DFT results

At the r2SCAN level, tetragonal Zr2FeRu (space group P4/mmm) shows an unscreened Drude plasma frequency ħω_p of 3.82 eV, a minimum unscreened ħω_p over polarizations of 3.31 eV, a position of the lowest plasmon resonance of 13.02 eV, a solar absorptance αs (opaque) of 43 %, a visible transmittance T_vis at a film thickness of 10 nm of 19 % and a spectral width of the indefinite-permittivity range of 0.00 eV.
At the r2SCAN+U shifted to the HSE06 gap level, LaMnO4 (space group P21/c) shows a threshold energy for direct absorption of 1 per micrometer of 2.98 eV, a calculated excess of the optical onset over the energy gap of 0.03 eV, a threshold energy for direct absorption of 10 per micrometer of 3.31 eV, an α at 589 nm (direct transitions only) of 0.00 per μm and an ideal solar cell efficiency η (thickness L = 0.5 μm, direct absorption) of 4.7 %.
At the r2SCAN level, orthorhombic Pb2GaAlS5 (space group Cmc21) shows a number of electrons in occupied 6s states per Pb atom of 1.9, a centroid of the occupied Pb 6s PDOS (E_VBM = 0) of -7.14 eV, a number of electrons in occupied 6p states per Pb atom of 1.5, a number of electrons in occupied 4s states per Ga atom of 1.0, a centroid of the occupied Ga 4s PDOS (E_VBM = 0) of -7.96 eV and a number of electrons in occupied 4p states per Ga atom of 1.7.
According to r2SCAN+rVV10, monoclinic CuCdAlTe3 (space group Cm) has a hydrostatic pressure coefficient of the energy gap of 77.4 meV/GPa, a calculated derivative of the band gap with respect to ln V of -4.04 eV, a calculated slope of the minimum direct gap vs. ln(V/V0) of -4.04 eV and a B of 52.2 GPa.